Within PBE0-D3(BJ)//ωB97X-D3(BJ), the gas-phase dissociative electron attachment e⁻ + HfH(NMe2)2 → Hf(NMe2)2 + H⁻ (remark: not checked against measurements) is found to have a thermochemical reaction threshold ΔE(0 K) of 2.46 eV.
Within ωB97M-V//ωB97X-D3(BJ), the gas-phase dissociative ionization e⁻ + SeCl(OSiMe3) → SeCl + OSiMe3⁺ (rearranged) + 2 e⁻ (remark: not checked against measurements) is found to have a thermochemical reaction threshold ΔE(0 K) of 8.76 eV.
Within B2GP-PLYP-D3(BJ)//ωB97X-D3(BJ), the gas-phase dissociative electron attachment e⁻ + RhCp(NH3) → Rh(NH3)⁻ (as loosely held pieces) + Cp (remark: not checked against measurements) is found to have a thermochemical reaction threshold ΔE(0 K) of 3.14 eV.
the gas-phase ion-pair formation e⁻ + PMe2(tBu) → PMe2⁻ + tBu⁺ + e⁻ was studied in CCSD(T)//ωB97X-D3(BJ) (remark: not checked against measurements), where its thermochemical reaction threshold ΔE(0 K) equals 9.05 eV.
the gas-phase ion-pair formation e⁻ + Co(EtCp)F → Co(EtCp)⁺ + F⁻ + e⁻ was studied in PBE0-D3(BJ)//ωB97X-D3(BJ) (remark: not checked against measurements), where its thermochemical reaction threshold ΔE(0 K) equals 8.53 eV.
the gas-phase dissociative ionization e⁻ + SeH(NEt2) → SeH + NEt2⁺ (rearranged) + 2 e⁻ was studied in CCSD(T)//ωB97X-D3(BJ) (remark: not checked against measurements), where its thermochemical reaction threshold ΔE(0 K) equals 7.15 eV.
the gas-phase dissociative ionization e⁻ + SiF2(SMe) → SiF2 + SMe⁺ (rearranged) + 2 e⁻ was studied in PBE0-D3(BJ)//ωB97X-D3(BJ) (remark: not checked against measurements), where its thermochemical reaction threshold ΔE(0 K) equals 9.81 eV.
the gas-phase ion-pair formation e⁻ + InMe3(SMe2) → InMe2(SMe2)⁺ + CH3⁻ + e⁻ was studied in CCSD(T)//ωB97X-D3(BJ) (remark: not checked against measurements), where its thermochemical reaction threshold ΔE(0 K) equals 7.83 eV.
the gas-phase dissociative ionization e⁻ + YCl2(OtBu) → YCl(OtBu)⁺ + Cl + 2 e⁻ was studied in ωB97M-V//ωB97X-D3(BJ) (remark: not checked against measurements), where its thermochemical reaction threshold ΔE(0 K) equals 11.18 eV.
the gas-phase ion-pair formation e⁻ + TeMe(OSiMe3) → TeMe⁻ + OSiMe3⁺ (rearranged) + e⁻ was studied in ωB97M-V//ωB97X-D3(BJ) (remark: not checked against measurements), where its thermochemical reaction threshold ΔE(0 K) equals 7.05 eV.
Within B2GP-PLYP-D3(BJ)//ωB97X-D3(BJ), the gas-phase dissociative ionization e⁻ + LaEt2(OH) → LaEt2 + OH⁺ + 2 e⁻ (remark: not checked against measurements) is found to have a thermochemical reaction threshold ΔE(0 K) of 18.29 eV.
Within CCSD(T)//ωB97X-D3(BJ), the gas-phase dipolar dissociation MgH(NiPr2) + e⁻ → MgH⁻ + NiPr2⁺ (rearranged) + e⁻ (remark: not checked against measurements) is found to have a thermochemical reaction threshold ΔE(0 K) of 7.03 eV.
Within CCSD(T)//ωB97X-D3(BJ), the gas-phase dissociative ionization e⁻ + SnCl2(OEt) → SnCl2⁺ + OEt + 2 e⁻ (remark: not checked against measurements; a structure keeps a stray imaginary mode) is found to have a thermochemical reaction threshold ΔE(0 K) of 11.38 eV.
Within ωB97M-V//ωB97X-D3(BJ), the gas-phase ion-pair formation e⁻ + S(OH)(OtBu) → S(OH)⁻ + OtBu⁺ (rearranged) + e⁻ (remark: not checked against measurements) is found to have a thermochemical reaction threshold ΔE(0 K) of 7.08 eV.
Within CCSD(T)//ωB97X-D3(BJ), the GaCl2⁺ + NC4H8 + 2e⁻ channel in electron ionization of gas-phase GaCl2(NC4H8) (ligand: pyrrolidino) (remark: not checked against measurements) is found to have a thermochemical reaction threshold ΔE(0 K) of 11.41 eV.
Within CCSD(T)//ωB97X-D3(BJ), the gas-phase dissociative electron attachment e⁻ + CoCl2(NHMe2) → CoCl2⁻ + HNMe2 (remark: not checked against measurements) is found to have a thermochemical reaction threshold ΔE(0 K) of -1.02 eV.